Calculated properties

With r2SCAN meta-GGA, we obtain for a film with its surfaces parallel to the (100) planes of MgAgCu2 (about 10 Å thick ({110} on the underlying tetragonal axes)) a work function φ of 3.94 eV. With r2SCAN meta-GGA, we obtain for Sc2AgZn in Pmma a cell length a of 4.769 angstrom, a b lattice parameter of 3.380 angstrom, a c of 9.560 angstrom, a crystallographic density D_x of 5.673 g/cm3, an average nearest-neighbor distance of 2.889 angstrom and an average bond length from Zn to its 14 closest atoms of 3.105 angstrom. With GGA-PBEsol, we obtain for the point defect In_{Ag} in orthorhombic AgSn5 in Fmmm (1 in 4) a cell length a of 9.513 angstrom, a b lattice parameter of 9.788 angstrom, a c of 13.44 angstrom, an average distance from the impurity site to the 8 nearest atoms of 3.168 angstrom and a relative change in mean atomic volume of 1.114 %. Calculations on the (110) surface of HfTiMoNi in P4mm (11.2 Å film) with optPBE-vdW yield a work function φ of 4.35 eV. With HSE06 hybrid DFT, we obtain for the point defect As_{N} in rhombohedral La3AlN in R-3m (1 in 7) a density of states within about 0.4 eV of the Fermi energy of 0.397 states/eV per atom. With r2SCAN+rVV10, we obtain for the neutral point defect V_{Al} in monoclinic Al2B5N7 in Cm (70-atom cell, from the pure elements) a defect formation energy of 8.03 eV. With bond-order (force field), we obtain for CdZn4Te5 in Cm a volume per atom of 28.6 Å3/atom. Calculations on tetragonal La2Pd3InSi4 in P-4m2 with rMS-RPBEl yield a density of states within about 0.4 eV of the Fermi energy of 0.335 states/eV per atom. Calculations on the point defect In_{Zn} (6-fold site) in hexagonal ScZn2 in P63/mmc (1 in 24) with SevenNet-l3i5 (machine-learned potential) yield an energy of substitution of -0.03 eV. With HSEsol, we obtain for ScV2B6 in P6/mmm a calculated band gap of 0.00 eV. Calculations on CaTiIrGa in F-43m with TM (remark: doubtful) yield an effective mass of electrons of 0.99 mₑ. Calculations on the point defect In_{Al} in tetragonal AgZn2AlTe4 in I-42m (1 in 4) with GW (G₀W₀@r2SCAN) yield a calculated largest eigenvalue gap in the neighborhood of the Fermi level of 1.880 eV and a calculated occupied-unoccupied gap of 1.880 eV. With vdW-DF, we obtain for tetragonal Sc3HfCu2 in P4/mmm a density of states within about 0.2 eV of the Fermi energy of 0.935 states/eV per atom. Calculations on Fe substituting for Hf in cotunnite HfO2 in Pnma (1 in 8) with HSE06 hybrid DFT yield a calculated occupied-unoccupied gap of 2.659 eV, a net spin magnetization integrated over the cell of 4 μB and a largest single-site spin moment (m_max) of 3.187 μB. Calculations on Pb substituting for Ni in gamma′-Ni3Al in Pm-3m (8.33% Pb) with AM05 (remark: doubtful: the average over energy may be far from the value at the Fermi level itself, and can even change the other way) yield a density of states within about 0.4 eV of the Fermi energy of 0.668 states/eV per atom. Calculations on the point defect Cl_{S} (site 10 of 10) in triclinic Ta3S5 in P1 (10% Cl) with LDA (VWN) (remark: doubtful) yield a net spin magnetization integrated over the cell of 0.000 μB and a largest single-site spin moment (m_max) of 0.000 μB. Calculations on the point defect Pb_{In} in monoclinic Ba2In2O5 in C2/m (1 in 8) with HSE06 hybrid DFT yield a cell length a of 12.00 angstrom, a b lattice parameter of 4.328 angstrom, a c of 6.412 angstrom, an average distance from the impurity site to the 5 nearest atoms of 2.267 angstrom and a relative change in mean atomic volume of 1.620 %. With r2SCAN meta-GGA, we obtain for the point defect Cr_{Ti} in corundum-type Ti2O3 in R-3c (25% Cr) a cell length a of 5.065 angstrom and a relative change in mean atomic volume of -1.369 %. With DFT-LDA, we obtain for Te substituting for S in ZrPS in C2/m (1 in 10) a density of states within about 0.4 eV of the Fermi energy of 0.210 states/eV per atom. Calculations on orthorhombic Te2SeO7 in Pmn21 with SevenNet-l3i5+D3(BJ) (machine-learned potential) yield a G_VRH of 16.17 GPa, a Young's modulus E in the Hill approximation of 40.63 GPa and a ν (Hill average) of 0.256. With AM05, we obtain for a neutral In vacancy in Ta3InB2 in P63/mmc (36-atom cell, from the pure elements) (remark: doubtful: it includes the strain energy of another functional's geometry) a defect formation energy of 3.67 eV. Calculations on the (11-20) surface of trigonal LiLuSTe in P3m1 (8.2 Å film) with r2SCAN meta-GGA yield a conduction band minimum below the vacuum level of 2.86 eV. With HSE06 hybrid DFT, we obtain for the (111) surface of cubic Pd2Ni6N in Fm-3m (12.7 Å film) a work function φ of 5.15 eV. With rVV10, we obtain for InSnSe3 in P-31m a volume per atom of 28.9 Å3/atom. With DFT-LDA, we obtain for triclinic NaAgCl6 in P-1 a calculated largest eigenvalue gap in the neighborhood of the Fermi level of 1.542 eV and a calculated occupied-unoccupied gap of 0.796 eV. With GGA-PBEsol, we obtain for the (100) surface of tetragonal MgC2 in P42/mnm (3.9 Å film) a conduction band minimum below the vacuum level of 3.36 eV. With r2SCAN meta-GGA, we obtain for monoclinic AgCd2GaTe4 in Pm a bulk modulus B_0 of 41 GPa. Calculations on hexagonal Sr2Cu3Al6 in P-62m with PET-MAD-S 1.6 (machine-learned potential) yield an elastic modulus C44 of 42.48 GPa, a ν (Hill average) of 0.243, a v_L (polycrystal) of 5.262 km/s, a transverse elastic wave velocity in the polycrystal of 3.064 km/s and a Debye temperature from elastic constants of 373.3 K. With OFR2, we obtain for the point defect Mo_{Al} in γ′-Pt3Al (1 in 8) a density of states within about 0.4 eV of the Fermi energy of 0.551 states/eV per atom. Calculations on a neutral Cs vacancy in Cs2TiP2 in Ibam (30-atom cell, from the pure elements) with MACE-MPA-0 (machine-learned potential) yield a defect formation energy of 1.36 eV. With TM, we obtain for Y8PSe4S3 in R-3m a density of states within about 0.4 eV of the Fermi energy of 0.388 states/eV per atom. With rVV10, we obtain for the neutral point defect Ga_{Se} (site 2 of 3) in monoclinic Ga2SeS in Cm (36-atom cell, from the pure elements) a defect formation energy of 2.62 eV.